Q: What does r2SCAN+rVV10 give for the (1 0 0) surface of TaCo₄Al₃ in I4/mmm, tetragonal (t_film = 6.1 Å)?
A: The net moment is 0.34 μB per atom.

Q: What does r2SCAN+D3(BJ) give for a Li_{Mg} center in Ca₃MgO₄ in Pmmm, orthorhombic (1 out of 4) (remark: doubtful: the moment doesn't fit the electron count, so bands are partly filled on this k-mesh)?
A: The net spin moment of the cell is 0.677 μB and the largest spin moment on one atom is 0.062 μB.